Formula & Space group & Case & Functional & Result \\
\hline
hexagonal MoVS4 (molybdenum vanadium sulfide) & P-6m2 & - & r2SCAN+rVV10 & density of states within about 0.2 eV of the Fermi level 0.140 states/eV per atom; spin polarisation near the Fermi level -53.79 %; largest spin moment on one atom 0.969 μB \\
rhombohedral YSc2In2N5 (yttrium scandium indium nitride) & R3m & -0.75% uniaxial strain along [1-100] & PBE & energy relative to the unstrained cell 0.729 meV/atom; uniaxial stress, positive in tension -2.322 GPa \\